First-principles data

Crystal; Symmetry; Case; Method; Remark; Result
In2Ga2SeTe3; Fmm2; uniaxial strain ∥ [010]: +4.5%; PBE; -; atomic volume 31.1 Å^3/atom
KLaNBr; R3m; -; AM05; doubtful; harmonic mean of the directional hole effective masses 1.481 m_e